Computed values

We ran HSE06 on r2SCAN geometries on a Zn atom (bonded to 3 O at 1.85 to 1.95 Å) in InGaZnO4 in a low-density amorphous state at 5.53 g/cm³ (defect-free quenched configuration #2) (remark: such values missed their lab check; a learned potential made the glass) and found that its nuclear quadrupole coupling constant C_Q of ⁶⁷Zn is 47.1 MHz.